First-principles data

| compound | symmetry | system | theory | remark | result |
|---|---|---|---|---|---|
| B4 zinc oxide | - | gold atom occupying a zinc lattice site, overall spin moment 1 μB when the defect charge is +2, 0 μB when it is +1 | HISS | such barriers missed their lab check, and real ones can be far lower | classical activation energy for electron capture at charge +2, from the CC diagram 1.19 eV; Marcus-theory energy barrier to electron capture, initial charge +2 1.64 eV; classical barrier for hole capture at charge state +1 (configuration-coordinate diagram) 0.03 eV; E_b (Marcus), hole capture, q = +1 0.04 eV |
| near-interface Ge vacancy in SiO2/Si0.5Ge0.5(001) (Si0.5Ge0.5 pseudomorphic to Si) | - | d_int = 2.0 Å in Si0.5Ge0.5 (interface #2), 1NN shell: 1 Ge, 3 Si | HSE06 | one site in one model; a metastable level; the defect moves or rebonds away from this site; a nearby site is lower; a lower state of another sort isn't counted; includes a wider rearrangement of the stack; its rebonding leaves an atom further out short of a bond; not converged with the cell's size; this method missed its lab check | (-2/-3) charge transition level above the VBM of Si0.5Ge0.5 0.66 eV; E_C − E_t (-2/-3, Si0.5Ge0.5) 0.08 eV; -2/-3 trap level above the valence band edge of amorphous SiO2 5.34 eV; (-2/-3) charge transition level below the CBM of amorphous SiO2 2.14 eV |
| amorphous In-Ga-Zn oxide (In:Ga:Zn = 1:2:1) | - | Ga atom (bonded to 4 O; 2.95 Å from the defect) at an O vacancy holding two H (charge +2; as one H on metal and a hydroxyl; the missing O was bonded to 2 Ga and 1 Zn; nearest metals Ga at 1.6 Å, Zn at 2.7 Å, Ga at 2.8 Å, Ga at 2.8 Å and Ga at 3.1 Å) | r2SCAN | such values missed their lab check; a learned potential made the glass | ⁷¹Ga QCC (C_Q) 11.3 MHz; EFG asymmetry parameter η 0.50 |
| V_O near the a-Al2O3/bixbyite-In2O3(001) interface | - | site in the amorphous Al2O3 film, 3.1 Å off interface 2, CN = 3 (Al) | TASK | one site in one model; shallow levels aren't counted; a lower structure may be missing | energetically favoured charge state throughout the energy gap of In2O3 in the bixbyite structure 2 e |
| clean GaAs(111)B-(2×2) surface | - | reaction Zn(CH3)2(g) → ZnCH3* + CH3* (dissociative adsorption) at two atoms of one trimer (bare As and bare As), 1.66 nm² slab cell | rev-vdW-DF2//r²SCAN+rVV10 | r2SCAN+rVV10 missed its lab check on barriers | E_a from the adsorbed state 0.92 eV; energy of the transition state above the separated reactants 0.67 eV; activation energy of the reverse reaction 1.30 eV; effective energy barrier (largest climb from any state to any later state on the path) 0.92 eV |
| formation of PtCl4(CO)2 from PtCl2(CO)2 and Cl2 by gas-phase oxidative addition | - | - | ωB97X-D3(BJ) | the path may end in a higher isomer of the product | distance between the formerly bonded Cl atoms in the product 4.64 Å; residual Mayer bond order of the cleaved Cl-Cl bond in the product 0.16; newly formed Pt–Cl bond distance in the product 2.32 Å; Pt–Cl Mayer bond order in the product (new bond) 0.81; Hirshfeld charge at the Pt center of the product 0.51 e |
| amorphous multicomponent oxide with In, Ga and Zn cations in a mole ratio of 5:1:6 | - | O atom (bonded to 2 In and 2 Zn; 3.46 Å from the defect) at an O vacancy with one H 3.3 Å away (charge -1; as H on metal; the missing O was bonded to 2 In and 2 Zn; the metals nearest to the vacant site are In at 1.6 Å, Zn at 1.8 Å, Zn at 2.0 Å, Zn at 2.3 Å and Zn at 3.6 Å) | LAK on r²SCAN geometries | such values missed their lab check; a learned potential made the glass; it may ionize in a larger cell; metals trap two of the electrons, and in HSE06 such forms are almost never as stable as charge +1 | ¹⁷O NMR quadrupolar coupling parameter C_Q 3.40 MHz |
| reaction Si2Cl6* → 2 SiCl3* on Si-terminated IrSi(011) (axes b < a < c) precovered with 3.8 PF3 per nm² | - | simulation cell of 1.57 nm² in the surface plane | harmonic transition-state theory on RPBE//rev-vdW-DF2 | only an estimate, as no saddle converged; may be too fast, as any rise to the separated fragments isn't counted; the reactant is unbound in this method, so this means little | log10 of the forward rate coefficient in s⁻¹ at 200 °C -37.0; log10 of the forward rate coefficient in s⁻¹ at 300 °C -28.5; log10 of the forward rate coefficient in s⁻¹ at 400 °C -22.5 |
| clean Co(0001) | - | reaction NMe2* → MeN=CH2* + H* (ligand's decomposition on a metal; following HNMe2 → NMe2* + H), 0.84 nm² slab cell | transition-state theory on RPBE//r²SCAN+rVV10 | - | log10 of the rate coefficient for crossing the barrier, in s⁻¹, at 100 °C 3.6; log10 of the rate coefficient for crossing the barrier, in s⁻¹, at 200 °C 5.6; log10 of the rate coefficient for crossing the barrier, in s⁻¹, at 300 °C 6.9; log10 of the rate coefficient for crossing the barrier, in s⁻¹, at 400 °C 7.9 |
| an O vacancy near the interface of SiO2 on the polar faces of 4H-SiC (model 3) | - | 0.6 Å into the amorphous SiO2 from interface 2, the C face, (000-1), of 4H-SiC against SiO2, total charge 0, reaction: Si-C + H2O → Si-OH + H-C | HISS | one path at one site in one model; the bonds that change differ from those named; may include a change elsewhere in the stack; not checked against measurements | activation energy of the forward reaction 3.14 eV; reverse reaction barrier 3.30 eV; energy difference between final and initial states, E_f − E_i -0.16 eV |
| wurtzite aluminum nitride | - | scandium atom occupying an aluminum lattice site neighboring a boron atom occupying an aluminum lattice site, charge +1, spin 1/2, about Cs symmetry, nucleus: N with 1 B at 1.48 Å, 2 Al at 1.93 Å and 1 Sc at 2.12 Å, 3.25 Å from the atom with the most spin | HSE06 | - | ¹⁴N HFC principal value A_ii (lowest in magnitude) 0.14 MHz; ¹⁴N A-tensor eigenvalue of intermediate magnitude 0.17 MHz; ¹⁴N HFC tensor principal value of greatest magnitude 4.09 MHz; core spin-polarisation contribution to the ¹⁴N Fermi contact term -1.20 MHz |
| cubic Y2O3 | Ia-3 | Si on Y's site, on the Y site with 6 O neighbours at a mean 2.28 Å, net spin 0 μB at charge -1 and 1 μB at charge -2, in a metastable form at charge -2 | HSE06 | it has rearranged away from the named sites; from an extrapolated curve; such barriers missed their lab check, and real ones can be far lower | classical activation energy for electron capture at charge -1, from the CC diagram 0.28 eV; Marcus-theory energy barrier to electron capture, initial charge -1 0.28 eV |
| gallium zinc oxide (amorphous, 1 Ga per 1 Zn) | - | Ga atom (bonded to 4 O at 1.79 to 1.88 Å), quenched, defect-free, sample ID 7 | LAK on r²SCAN geometries | such values missed their lab check; a learned potential made the glass | ⁷¹Ga QCC (C_Q) -18.5 MHz |
| corundum (alumina) | - | hydrogen in an interstitial position neighboring a magnesium atom occupying an aluminum lattice site, μ_tot(q = +1) = 1 μB, μ_tot(q = 0) = 0 μB, q = +1 in a metastable atomic configuration | DD-r²SCAN | one charge is never the lowest (negative U) | (+1/0) thermodynamic transition level above the valence band edge 1.31 eV; donor ionization energy (+1/0) 8.84 eV |
| CH3CH(CH3)OH(a) → CH3C(CH3)OH(a) + H(a) on the Rh(111) surface with a preadsorbed chlorine density of 6.0 atoms/nm² | - | simulation cell of 1.01 nm² in the surface plane | harmonic transition-state theory on r²SCAN+rVV10//rev-vdW-DF2 | the same calculation in rev-vdW-DF2 missed its lab check on clean surfaces' barriers; the barrier may be too high, as the path starts above the reactants' lowest state; the barrier may be too low, as DFT didn't follow the whole path; any barrier to entering the layer is left out; the slab's lower magnetic state isn't used; may be too fast, as any rise to the separated fragments isn't counted | decadic logarithm of the reactive sticking coefficient at 300 °C in the absence of blocking by the layer -3.8 |
| a parallel bilayer of Bi2Se3 in AbCaB CaBcA stacking | - | sites lettered from the bottom, anions in capitals | rev-vdW-DF2 | not checked against measurements | wavenumber of the rigid-layer shear mode 14.9 cm^-1; LB mode frequency (rigid-layer approximation) 19.4 cm^-1 |
| initially clean buckled-dimer Si(100)-p(2×2) with 10.2 Cl atoms added per nm² | - | one impact of a neutral 35 eV Ar atom, impinging along the normal, 0.1 Å off the middle of the widest gap between top atoms, lateral distances 0.29 Å to Cl sitting 1.1 Å below the top and 0.60 Å to Si sitting 3.0 Å below the top, 0 K slab | PBEsol on r²SCAN geometries | not checked against measurements; one trajectory, not a mean | net energy change of the relaxed slab plus any departed species at rest, relative to the pristine slab and the free projectile 4.82 eV |
| bilayer of WSiGeN4 (N-Si-N-W-N-Ge-N from the bottom) on MoSi2N4 with its upper layer shifted 7/12 of the cell's long diagonal from AbBcBbA AcCbCcA stacking | - | sites lettered from the bottom, anions in capitals, strained to a common lattice, AbBcBbA BaAcAaB is at 1/3 | r²SCAN+rVV10 | not checked against measurements | total energy minus that of the AbBcBbA BaAcAaB stacking 44.78 meV per unit cell; interlayer spacing d (between the facing atomic planes) 3.134 Å; potential step ΔV (upper minus lower vacuum) -555.8 mV |
| monoclinic zirconia | - | manganese atom occupying a zirconium lattice site, overall spin moment 3 μB when the defect charge is 0, 4 μB when it is -1 | r2SCAN | such values missed their lab check | spectral width of the emission at T = 0 K (e⁻ capture, initial q = 0) 0.58 eV |
| the aqueous cleavage of the Si-B bond of SiF3-BH3⁻ (a cluster model of boron-doped silicon) by OH⁻ | - | 3 further explicit waters, etchant at 1 mol/L, associative path | DLPNO-CCSD(T)/CBS//B3LYP-D4 plus ωB97M-V/SMD solvation | this method missed its lab check; continuum solvation is poor at so high a charge | overall free-energy barrier ΔG‡ (25 °C, largest climb from the reactants or any earlier minimum) 119.6 kJ/mol; base-10 logarithm of the per-bond Eyring rate in s⁻¹ at 25 °C and an etchant concentration of 1 mol L⁻¹ -8.2 |
| fluorinated anatase TiO2(101), with 5.2 terminal F and 5.2 bridging F per nm² | - | recoil ejection of F from the surface, kick along the outward normal to the F atom, which has 1 F-Ti bond to the surface and is outermost, 1.16 nm² cell at 0 K | r²SCAN molecular dynamics | not checked against measurements; from the kinematics of one elastic head-on hit from behind, so not a sputtering threshold | kinematic minimum of the He ion energy for producing the threshold recoil 10.7 eV; kinematic minimum of the Ne ion energy for producing the threshold recoil 6.15 eV; kinematic minimum of the Ar ion energy for producing the threshold recoil 7.03 eV; kinematic minimum of the Kr ion energy for producing the threshold recoil 10.2 eV; kinematic minimum of the Xe ion energy for producing the threshold recoil 13.9 eV; electron beam energy at the knock-on threshold 50.7 keV |
| otherwise clean Ge(111)-2×2 with adatoms | - | reaction H* + H* → H2(g) (recombinative desorption) at an adatom and the nearest rest atom (Ge-H and Sn-H), 1.66 nm² cell | rev-vdW-DF2//r²SCAN+rVV10 | r2SCAN+rVV10 missed its lab check on barriers | barrier height 0.91 eV; barrier for the back reaction of the adsorbed products 1.15 eV |
| Si-N bond scission by aqueous HF in Si(NH2)3-NH2 (a model cluster for Si3N4) | - | associative pathway, 2 additional explicit waters, etchant concentration 1 mol/L | B3LYP-D4/C-PCM | this method missed its lab check; ωB97M-V's Si-N barriers are far below those from measured etch rates | free energy rise between the two structures that determine the ωB97M-V barrier (25 °C) 10.2 kJ/mol |
| the reaction N2H4* + I* → NH2NH* + HI* on Mo(321) precovered with 5.4 I per nm² | - | 1.11 nm² cell | harmonic transition-state theory on rev-vdW-DF2 | this method missed its lab check on clean surfaces' barriers; the layer rearranges into a higher form than its reference, and a lower one may exist | log10(k_f/s⁻¹) at 200 °C, per site at unit coverages 0.1; log10(k_f/s⁻¹) at 300 °C, per site at unit coverages 2.4; log10(k_f/s⁻¹) at 400 °C, per site at unit coverages 4.0; log10 of the site-normalized backward rate constant in s⁻¹ at unit coverages, 300 °C 9.1 |
| cubic diamond (carbon) | - | monovacancy neighboring sulfur at a substitutional site, overall spin moment 0 μB when the defect charge is 0, 1 μB when it is -1 | HSE06 | - | mass-weighted lattice relaxation ΔQ between the 0 and -1 charge states 0.46 amu^½ Å; max. atomic displacement, 0/-1 0.04 Å |
| beta-gallium oxide | - | titanium atom occupying a gallium lattice site neighboring a calcium atom occupying a gallium lattice site, charge +1, spin 1/2, on the Ga site with 6 O at a mean 2.00 Å and the Ga site with 6 O at a mean 2.00 Å, about C1 symmetry, nucleus: Ca with 6 O at 2.14 to 2.30 Å, part of the defect, 2.3 Å from the atom with the most spin | PBEsol on HSE06 geometries | the sign means little, as η is near 1 | C_Q(⁴³Ca) -3.34 MHz |
| a-SiO2 with 4.1 surface OH sites per nm² | - | band of the Si-O stretch of O bonded to Ru and Si (mixed with the Si-O stretch of OH bonded to Si; one mode per cell) at the reacting site before the step O-H* + O-Ru(EtCp)* → (O)2Ru* + EtCpH (earlier: Ru(EtCp)(dmpd) binds at O-H and loses dmpd as Hdmpd; dmpd = 2,4-dimethylpentadienyl), lateral cell size 1.5 nm² | rev-vdW-DF2 | one small patch, and a learned potential made the glass | bond length averaged over the stretching bonds 1.602 Å |
| *HCOOH → *HCOO + *H on CH2CHCH2*-precovered Ir(211), 1.8 CH2CHCH2* nm⁻² | - | simulation cell of 1.09 nm² in the surface plane | rev-vdW-DF2 | the barrier may be too low, as DFT didn't follow the whole path | O-H bond length in the transition state (breaking bond) 1.32 Å; modulus of the imaginary harmonic frequency of the transition structure on a rigid slab 532 cm^-1; transition-state net Bader charge of the adsorbate -0.24 e; ΔZPE‡ (forward) -0.15 eV |
| aqueous-phase B–O bond scission by H2O in the B(OH)2–OSi(OH)3 cluster model of borosilicate glass | - | microsolvated by 2 additional waters, in pure water, associative channel | ωB97M-V/SMD//B3LYP-D4 | this method missed its lab check | product-complex free energy at 25 °C, referenced to the free reactants 10.7 kJ/mol |
| Zr atom occupying an Mo site in amorphous Mo2C | - | site-averaged | PBEsol on r²SCAN geometries | not checked against measurements; a learned potential made the glass | substitutional defect formation energy (bulk Zr and bulk Mo reservoirs) -0.40 eV |
| ordered Sc0.125Al0.875N | Cm, No. 8 | cerium atom occupying a scandium lattice site, atomically ordered alloy | DD-RSH-CAM | not checked against measurements | ZPL energy for hole capture by the 0 charge state 3.55 eV; lattice relaxation energy for hole capture by the 0 charge state 0.93 eV; average phonon energy ⟨ħω⟩ for hole trapping at a defect of charge 0 85 meV; lower bound on the electron–phonon coupling strength (Huang–Rhys S) for hole capture at defect charge 0 10.9; classical activation barrier to radiationless hole capture at a centre of charge 0 1.85 eV; peak photon energy emitted if hole capture by the 0 charge state is radiative 2.62 eV |
| Mg-doped Σ3 (111)[1-10] coherent twin grain boundary of fcc Cu | - | substitutional at Cu site, 6.02 solute atoms/nm² | PBEsol + Landauer transport | the same calculation in r2SCAN missed its lab check on pure metals' clean boundaries; the solute hardly binds there; the solute's site lies off the boundary plane; may not be converged | added area-specific resistance vs. the undoped boundary 0.0455 fΩ m²; specific resistance 0.0722 fΩ m²; mean electron reflection probability 7.45 %; G/A (Landauer) 1.032 ×10¹⁵ S/m² |